Formula	Symmetry	Functional	Formation energy from the elements [eV per atom]
Na8GdGa6Ge5O24(CH4)(BH4)	No. 3	r2SCAN meta-GGA	-1.7
Al9Ca3NaTe16	No. 1	r2SCAN meta-GGA	-0.8